Calculated properties

Calculations on the second transition state in the aqueous cleavage of the Si-O bond of SiF3-OSiF3 (a cluster model of SiO2) by OH⁻ (3 further explicit waters, etchant at 1 mol/L, associative path; at this point: Si-O breaks) with ωB97M-V/SMD//B3LYP-D4 yield a Si-O Wiberg bond order (bond to the leaving group) of 0.10, an intrinsic atomic orbital charge on the central Si of 2.09 e and an intrinsic atomic orbital charge on the leaving O of -1.06 e.

Calculations on O at the Σ9 symmetric tilt GB in fcc Cu with boundary plane (221) and tilt axis [1-10] (1.3 solute atoms per nm²) with DFT (PBEsol) (remark: the same calculation in r2SCAN missed its lab check) yield a segregation energy from its most stable site in bulk Cu (negative if bound) (most stable site) of -0.98 eV.

With PBEsol ΔSCF on r2SCAN+rVV10 geometries, we obtain for an N atom (bonded to 3 H, and to Hf of the surface; donating an H bond to O) of intact adsorbed NH3 on clean (-111)-oriented monoclinic HfO2 surface (coverage 0.76 per nm²) (remark: not checked against measurements) a core-level N 1s binding-energy shift (relative to N bonded to 3 H in gaseous NH3) of 0.10 eV.

Calculations on the gas-phase dissociative ionization e⁻ + Ti(OtBu) → Ti⁺ + OtBu + 2 e⁻ with B2GP-PLYP-D3(BJ)//ωB97X-D3(BJ) (remark: not checked against measurements; a ground state's spin is unsure; spin-contaminated) yield a thermochemical threshold energy at 0 K of 10.79 eV.